Calculated properties

Rb2U2O7 in P21/c by r²SCAN -> formation enthalpy -3.05 eV atom⁻¹ [expt.: Rb2U2O7 (phase not stated): formation enthalpy = -3232 kJ/mol (298.15 K, solution calorimetry)]
tetragonal MoZrGe in #139 by r²SCAN -> V/N 17.7 Å^3/atom
monoclinic VSbO<sub>4</sub> in #11 by HSE06 -> calculated energy gap 3.16 eV
orthorhombic KBF<sub>4</sub> in #63 by HSE06 -> calculated min. direct gap 10.38 eV
C14 Laves phase Tc<sub>2</sub>Sc, double counting: fixed, kelvin: 600 by PBEsol+DMFT at 600 K with a fixed double counting -> magnetic-ion contribution to the states at the poorer edge of the DMFT gap (0 if there is no gap or a wide band sets it) 0.0 %
tetragonal CuBr in #129 by r²SCAN -> electronic part of the relative permittivity (ε<sub>el</sub>) 4.35, min. optical phonon freq. (Γ point) 40 cm^-1, highest zone-centre vibrational frequency including the LO shift 181 cm^-1, mean wavenumber of the polar vibrational modes 70 cm^-1 [expt.: CuBr (γ, F-43m): electronic permittivity = 4.06 (298 K)]
orthorhombic Sn<sub>2</sub>IF<sub>3</sub> in #63 by HSE06 -> calculated min. direct gap 3.32 eV
Y4ScSi3 in P-31m, wavelength: 633, thickness: 10 by r2SCAN, from the optical spectrum -> ħω_p (Drude) 1.77 eV
Ti4Au3Cd5 in P4/mmm by r2SCAN+rVV10 -> density ρ 10.09 g/cc, signed distance to the hull of all other phases (positive above) 25 meV per atom, cohesive energy E<sub>c</sub> 3.39 eV atom⁻¹, total density of states (TDOS) at E<sub>F</sub> 0.36 per eV per atom
rhombohedral Ti<sub>5</sub>ON<sub>4</sub> in #166 by r²SCAN -> formation enthalpy -2.09 eV atom⁻¹
orthorhombic ZnCuTeI in #25 by PBE -> magnetic moment per atom 0.00 μ_B/atom
monoclinic PbP<sub>2</sub>O<sub>6</sub> in #5 by r²SCAN -> electronic part of the relative permittivity (ε<sub>el</sub>) 2.77, min. optical phonon freq. (Γ point) -11 cm^-1, highest zone-centre vibrational frequency including the LO shift 1342 cm^-1
rhombohedral Ga<sub>2</sub>Zn<sub>3</sub>Se<sub>6</sub> in #146 by strained cells' levels (r2SCAN, without spin-orbit coupling) -> deformation potential constant for holes 1.5 eV
Ba2Cu3Ag in P-6m2 by r²SCAN -> density ρ 5.39 g/cc, cohesive energy E<sub>c</sub> 3.10 eV atom⁻¹, total density of states (TDOS) at E<sub>F</sub> 0.466 per eV per atom
cubic GaRhLi<sub>2</sub> in #216 by linear response in PBEsol -> electron-phonon coupling constant λ 0.29
tychite (Na<sub>6</sub>Mg<sub>2</sub>C<sub>4</sub>O<sub>16</sub>S) by r²SCAN -> density ρ 2.62 g/cc, signed distance to the hull of all other phases (positive above) -4 meV per atom, cohesive energy E<sub>c</sub> 5.09 eV atom⁻¹ [expt.: density = 2.6 g/cm³ (tychite)]
triclinic Zr<sub>6</sub>Cs<sub>12</sub>AsF<sub>33</sub> in #1 by r²SCAN -> static relative permittivity 9.7
orthorhombic Au<sub>3</sub>LiO<sub>2</sub> in #72 by HSE06 -> calculated min. direct gap 1.34 eV, density ρ 11.91 g/cc, signed distance to the hull of all other phases (positive above) 192 meV per atom
YGaAl in P-6m2 by r2SCAN+rVV10 -> formation enthalpy -0.66 eV atom⁻¹
orthorhombic Y<sub>2</sub>Se<sub>3</sub>Br in #71 by r²SCAN -> minimum CB to CB+1 separation ΔE<sub>min</sub> around the CBM 1.00 eV, minimum splitting between the top two valence bands near the VBM 0.06 eV, r2SCAN-calculated electron mass m*<sub>e</sub> in the lightest direction of the layer plane 0.13 mₑ, largest-to-smallest conduction-band effective mass ratio in the layer plane from r2SCAN 323.7
cubic Pb<sub>3</sub>Na in #221 by anisotropic Eliashberg theory in PBEsol -> superconducting transition temperature from anisotropic Eliashberg theory 4.4 K [expt.: superconducting temperature = 5.62 K (cubic, compound has a homogeneity range)]
tetragonal SnNi<sub>6</sub>Se<sub>2</sub> in #107 by r²SCAN -> density ρ 8.37 g/cc, signed distance to the hull of all other phases (positive above) 49 meV per atom, cohesive energy E<sub>c</sub> 4.22 eV atom⁻¹, total density of states (TDOS) at E<sub>F</sub> 0.52 per eV per atom
monoclinic Li<sub>2</sub>TeO<sub>3</sub> in #15 by r2SCAN+rVV10 -> ⟨m*⟩(heavier carrier)/⟨m*⟩(lighter carrier) 2.14
cubic LiSi<sub>8</sub> in #215 by r²SCAN -> formation enthalpy 0.07 eV atom⁻¹
BaIr2P2 in P3121 by HSE06 with spin-orbit coupling -> CB-edge spin splitting Δ<sub>c</sub> from HSE06 143 meV, HSE06+SOC band gap 0.35 eV, HSE06 spin splitting at the valence band maximum 83 meV, direct–fundamental bandgap difference ΔE<sub>g</sub> in HSE06 with SOC 0.10 eV, ΔE<sub>valley</sub> (VBM, HSE06) 83 meV
orthorhombic ThBeN<sub>2</sub> in #58 by the learned potential PET-MAD, at its own relaxed structure and not DFT's -> equilibrium volume predicted by a machine-learned interatomic potential 14.88 Å^3/atom, MLIP formation energy of the MLIP-relaxed structure -1.459 eV atom⁻¹, energy relative to competing phases after MLIP-only relaxation 134 meV per atom
orthorhombic YCa<sub>2</sub>AgS<sub>4</sub> in #65 by r²SCAN -> density ρ 3.76 g/cc, signed distance to the hull of all other phases (positive above) 17 meV per atom, cohesive energy E<sub>c</sub> 4.87 eV atom⁻¹
tetragonal PbSr<sub>2</sub>Se<sub>3</sub> in #139 by an optimally tuned hybrid (PBE-based, with a spin-orbit correction) -> offset of the lowest direct gap above the band gap, calculated with the optimally tuned hybrid 0.00 eV
trigonal Sc<sub>2</sub>AsI<sub>2</sub> in #164 by LDA -> formation enthalpy -1.41 eV atom⁻¹
tetragonal In<sub>4</sub>Mg<sub>2</sub>K in #123 by phonons alone in PBEsol, at 300 K -> 300 K mean free path of conduction electrons 9.5 nm
monoclinic CsI<sub>2</sub>O<sub>5</sub>F in #8 by r2SCAN+rVV10 -> hydrostatic piezoelectric strain constant 28.6 pC/N, max. piezoelectric shear coefficient d<sub>shear</sub> 77.8 pC/N, highest piezoelectric coupling k² for thickness-shear vibration 45.6 %
Ti6PbSb in Pm-3 by r²SCAN -> formation enthalpy -0.29 eV atom⁻¹